DFT results

Experimentally, Sb2O3 (Fd-3m) has a band gap of 4.2 eV (senarmontite).
Q: What does hybrid DFT (HSE06) give for diantimony trioxide (Sb2O3) in Fd-3m?
A: The calculated energy gap is 4.14 eV.

Q: What does DFT (r2SCAN) give for ordered In1.5Al0.5F3 in Pnnm?
A: The calculated Kane energy at the minimum direct band gap is 0.00 eV.